GeSeS (space group #24)
functional: r²SCAN+rVV10
density ρ: 4.03 g/cm^3
energy relative to competing phases: 4 meV atom⁻¹
E_coh per atom: 3.63 eV/atom
observed: GeSeS (β): density = 3.6 g/cm³ (after shock compression)